When an m-ZrO2 (001) slab in vacuum (P21/c, 6 cation layers) (at +1.5% biaxial strain, bare) is calculated with r2SCAN+rVV10 (remark: not checked against measurements), the surface energy (mean of both faces, relative to the equally strained crystal) is 1.86 J/m2, the energy relative to the bulk monoclinic (P21/c) phase without strain is 555.3 meV per cation, the energy of the equally strained crystal that it was cut from relative to the bulk monoclinic (P21/c) phase without strain is 20.0 meV per cation and the magnitude of the difference between its faces' vacuum levels is 0.00 eV. When an m-HfO2 (001) slab in vacuum (P21/c, 4 cation layers) (with 2 × (O replaced by 2 F) on each face per 26 Å² cell) is calculated with PBEsol on r2SCAN+rVV10 geometries (remark: not checked against measurements), the surface energy (mean of both faces, relative to the crystal and free HF and H2O at 0 K) is -0.90 J/m2, the energy relative to the bulk monoclinic (P21/c) phase and free HF and H2O at 0 K is -368.8 meV per cation, the energy change from the bare film (per O replaced by 2 F, taking up HF and giving off H2O, negative if favorable) is -2.116 eV and the magnitude of the difference between its faces' vacuum levels is 0.00 eV.